| Compound | Symmetry | Case | Method | Remark | ²⁹Si isotropic hf coupling (Axx + Ayy + Azz)/3 [MHz] | Silicon-29 dipolar hyperfine coupling constant (A∥ − A_iso)/2 [MHz] |
|---|---|---|---|---|---|---|
| Si | - | platinum-boron pair (Pt(Si)–B(Si)), charge 0, spin 1/2, about C3v symmetry, nucleus: Si with 3 Si at 2.37 to 2.39 Å and 1 Pt at 2.38 Å, 3.9 Å from the atom with the most spin, mean of 3 alike | r2SCAN on HSE06 geometries | the isotropic part lacks core polarization | -15.0 | -2.88 |
| 4H-SiC | P63mc | Cu on Si's site, 4H polytype, charge -1, spin 1, on the hexagonal site of Si, about C3v symmetry, nucleus: Si with 4 C at 1.84 to 1.90 Å, 3.14 Å from the atom with the most spin, mean of 3 alike | HSE06 hybrid DFT | not fully relaxed; the isotropic part lacks core polarization | 9.31 | 0.22 |